Simulation summary

Compound  System  Theory  Remark  Electron affinity measured from the bulk EC to the mean of the two surface vacuum levels [eV]
vacuum-separated Hf0.5Zr0.5O2 (100) slab containing 6 cation layers and constructed from the monoclinic structure (space group P21/c)  Hf and Zr in alternate planes, with 2 × (O replaced by 2 F) on each face per 27 Å² cell  r2SCAN+rVV10  not checked against measurements; the k-mesh can miss a band edge  3.37